First-principles data

| Crystal | Space group | System | Method | Result |
|---|---|---|---|---|
| Al1 As1 Ga6 Sb6 | #44 | -1% uniaxial strain along [100] | HSE | calculated smallest direct gap 0.870 eV; energy relative to the unstrained cell 0.839 meV/atom; uniaxial stress, positive in tension -0.966 GPa |
| As4 In2 Sn1 Zn1 | #121 | on the lattice of ZnIn2SnP4 | rSCAN | calculated smallest direct gap 0.668 eV |
| CdMgSSe | R3m | -1.5% biaxial strain in the (0001) plane | r²SCAN+rVV10+SOC | calculated smallest direct gap 1.525 eV |
| Au1 H5 Rb2 | #107 | +2.4% biaxial strain in the (001) plane | GW (G0W0@r²SCAN) | calculated smallest direct gap 3.787 eV |